DFT results

Calculations on a neutral Se atom on Ge's site in H-terminated Ge(111) (lateral cell area of 1.25 nm²) with r2SCAN+rVV10 (remark: includes a rearrangement of the surface) yield an average Se–host bond length for Se in the second atomic layer of 2.48 Å and a ⟨d(Se–host)⟩ for Se in atomic layer 3 of 2.64 Å.